DFT results

| formula | system | functional | remark | In 1s binding energy shift in the initial-state approximation, relative to the In mean in the pristine film [eV] | In 1s binding energy shift in the initial-state approximation, relative to the same atom without the defect [eV] |
|---|---|---|---|---|---|
| InGaZnO4 quenched into the amorphous state at 270 K ps⁻¹ | In atom (with a share of the trapped electrons; neighbours O at 2.11, 2.14 and 2.37 Å; nearest metal In at 3.08 Å; 1.81 Å from the defect) at an O vacancy (charge 0; the missing O was bonded to 2 In and 1 Ga; nearest metals In at 1.7 Å, In at 1.8 Å, Ga at 2.4 Å, Ga at 3.5 Å and In at 3.7 Å) | DFT (r2SCAN) | not checked against measurements; a learned potential made the glass; includes a lasting rearrangement of the glass; with the core hole its sign may differ | 0.49 | 0.34 |